{"compound": "Na2SiSe3", "space_group": "Ama2", "method": "DFT-r2SCAN", "enthalpy of formation [eV/atom]": -0.88}
{"compound": "CsAuAs", "space_group": "Cmce", "method": "DFT-r2SCAN", "enthalpy of formation [eV/atom]": -0.53}
{"compound": "GdAlF6", "space_group": "Fm-3m", "method": "DFT-r2SCAN", "enthalpy of formation [eV/atom]": -4.08}
{"compound": "Ni4TeO8", "space_group": "C2/m", "method": "DFT-r2SCAN", "enthalpy of formation [eV/atom]": -1.03}
{"compound": "Ag2BaO2", "space_group": "I41/amd", "method": "DFT-HSE06", "enthalpy of formation [eV/atom]": -1.13}
{"compound": "double perovskite Y2NiMnO6", "method": "DFT-r2SCAN", "enthalpy of formation [eV/atom]": -2.86}
{"compound": "SiB2O5", "space_group": "P21", "method": "DFT-PBE", "enthalpy of formation [eV/atom]": -2.44}
{"compound": "Li4BiSe2I3", "space_group": "P3m1", "method": "r2SCAN+D4", "enthalpy of formation [eV/atom]": -1.14}
{"compound": "Sr3Pt18Au4", "space_group": "R-3m", "method": "DFT-r2SCAN", "enthalpy of formation [eV/atom]": -0.40}
{"compound": "RhBC3N3(CN)", "space_group": "Amm2", "method": "DFT-r2SCAN", "enthalpy of formation [eV/atom]": 0.20}
{"compound": "Cs2ZnBrCl3", "space_group": "P21/m", "method": "HSEsol", "enthalpy of formation [eV/atom]": -1.80}
{"compound": "AgCuS", "space_group": "Cmcm", "method": "r2SCAN+rVV10", "enthalpy of formation [eV/atom]": -0.15}
{"compound": "CaO2", "space_group": "P212121", "method": "DFT-r2SCAN", "enthalpy of formation [eV/atom]": -2.15, "experimental value": "CaO2 (CaC2 type, I4/mmm): formation enthalpy = -157.5 kcal/mol (298 K)"}
{"compound": "O3-NaRhO2", "space_group": "R-3m", "method": "r2SCAN+rVV10", "enthalpy of formation [eV/atom]": -1.39}
{"compound": "CrO3", "space_group": "P4/nmm", "method": "r2SCAN+rVV10", "enthalpy of formation [eV/atom]": -1.49, "experimental value": "CrO3 (Ama2): formation enthalpy = -137.7 kcal/mol (298 K)"}
{"compound": "Zr2Br3Cl3", "space_group": "Pmmn", "method": "r2SCAN+rVV10", "enthalpy of formation [eV/atom]": -1.85}
{"compound": "ZrCCl8", "space_group": "P-1", "system": "spin-restricted", "method": "r2SCAN+rVV10", "enthalpy of formation [eV/atom]": -1.20}
{"compound": "CdTi2O5", "space_group": "Cmcm", "method": "DFT-r2SCAN", "enthalpy of formation [eV/atom]": -2.79}
{"compound": "GaGeTe2", "space_group": "P3m1", "method": "r2SCAN+D4", "enthalpy of formation [eV/atom]": -0.20}
{"compound": "UW3B6", "space_group": "P-6m2", "method": "DFT-r2SCAN", "enthalpy of formation [eV/atom]": -0.31}
{"compound": "Nb4Co8Ga3Si", "space_group": "Pm-3m", "method": "DFT-r2SCAN", "enthalpy of formation [eV/atom]": -0.37}
{"compound": "cubic perovskite EuMoO3", "method": "DFT-PBE", "enthalpy of formation [eV/atom]": -2.34}
{"compound": "Sc2Ni2Be15", "space_group": "R-3m", "method": "DFT-r2SCAN", "enthalpy of formation [eV/atom]": -0.25}
{"compound": "NaSiO(OH)3", "space_group": "R3", "method": "r2SCAN+rVV10", "enthalpy of formation [eV/atom]": -1.88}